* TaCo<sub>7</sub> [No. 225], neutral Ta vacancy, 32-atom cell: PBEsol+DMFT largest lasting moment of a d shell in the paramagnet 0.840 μB, largest instantaneous moment of a d shell 1.653 μB
* Fe<sub>2</sub>Ga<sub>3</sub> [No. 164]: PBEsol+DMFT largest lasting moment of a d shell in the paramagnet 1.364 μB, largest instantaneous moment of a d shell 2.095 μB, mass enhancement of the quasiparticles 3.274
* Ta<sub>2</sub>NiS<sub>4</sub> [No. 164], freestanding sheet, 2 layers: PBEsol+DMFT largest lasting moment of a d shell in the paramagnet 0.454 μB, largest instantaneous moment of a d shell 1.042 μB, mass enhancement of the quasiparticles 1.808
* CoPd<sub>2</sub>CuO [No. 123]: PBEsol+DMFT largest lasting moment of a d shell in the paramagnet 1.358 μB, largest instantaneous moment of a d shell 1.686 μB
* Heusler Co<sub>2</sub>MnGa: PBEsol+DMFT largest lasting moment of a d shell in the paramagnet 3.238 μB, largest instantaneous moment of a d shell 3.460 μB
* CoPt<sub>2</sub>Cu<sub>4</sub> [No. 1]: PBEsol+DMFT largest lasting moment of a d shell in the paramagnet 1.434 μB, largest instantaneous moment of a d shell 1.785 μB, mass enhancement of the quasiparticles 3.108
* Zr3GeO8 [I-42m], Ti substituting for Ge, 1 in 4: PBEsol+DMFT largest lasting moment of a d shell in the paramagnet 0.000 μB, largest instantaneous moment of a d shell 1.186 μB
* Fe<sub>5</sub>Ga<sub>3</sub> [No. 65]: PBEsol+DMFT largest lasting moment of a d shell in the paramagnet 1.883 μB, largest instantaneous moment of a d shell 2.384 μB